SmCo2Ge2 in I4/mmm, (101) surface, 3.7 Å film; MACE-MPA-0 (machine-learned potential); surface energy 1.60 J/m²
(010)-oriented Ba1 Ca1 Zn1 surface in #12, t_film = 6.7 Å; DFT-PBEsol; surface energy 0.49 J/m²
(110)-oriented orthorhombic barium vanadium sulfide surface, t_film = 5.7 Å; DFT-r2SCAN (remark: doubtful: this method may have relaxed the cell to another structure than the given one); surface energy 0.32 J/m²
Ti4Ni2P3 in Amm2, (010) surface, 16.1 Å film; MACE-MPA-0 (machine-learned potential); surface energy 1.97 J/m²
(11-20)-oriented C2 N1 Ta1 Zr2 surface in #156, t_film = 8.1 Å; DFT-HSE06 (remark: doubtful: it includes the strain energy of another functional's geometry); surface energy 3.14 J/m²
NiCu2Zn3 in P4/mmm, (110) surface, 7.6 Å film; DFT-PBEsol; surface energy 1.61 J/m²
(110)-oriented Co1 Cu1 Ti2 surface in #225, t_film = 6.3 Å; DFT-HSE06 (remark: doubtful: it includes the strain energy of another functional's geometry); surface energy 1.82 J/m²
(001)-oriented Ti1 W2 surface in #139, t_film = 19.0 Å; DFT-r2SCAN; surface energy 4.56 J/m²
(100)-oriented ordered Mg₀.₅Zn₀.₅O surface in #59, t_film = 9.0 Å; DFT (LDA) (remark: doubtful: it includes the strain energy of another functional's geometry); surface energy 2.41 J/m²
(100)-oriented Ag1 Fe2 Pd6 surface in #12, t_film = 8.1 Å; PET-OMat-S (machine-learned potential); surface energy 1.57 J/m²
(001)-oriented Ta2 W1 surface in #139, t_film = 4.9 Å; r²SCAN+SOC; surface energy 2.94 J/m²
(010)-oriented Al1 Mo3 V3 surface in #2, t_film = 11.3 Å; HSE12 (remark: doubtful: it includes the strain energy of another functional's geometry); surface energy 2.89 J/m²
(010)-oriented Co2 Ga5 La1 surface in #71, t_film = 10.2 Å; DFT-HSE06 (remark: doubtful: it includes the strain energy of another functional's geometry); surface energy 1.34 J/m²
(11-20)-oriented Ca1 In2 surface in #194, t_film = 4.9 Å; DFT-PBEsol; surface energy 0.86 J/m²
(100)-oriented C2 Nb2 Zr1 surface in #71, t_film = 9.7 Å; HSEsol (remark: doubtful: it includes the strain energy of another functional's geometry); surface energy 3.52 J/m²
(100)-oriented Sr1 Te2 surface in #140, t_film = 6.9 Å; r²SCAN+SOC (remark: doubtful: it includes the strain energy of another functional's geometry); surface energy 0.40 J/m²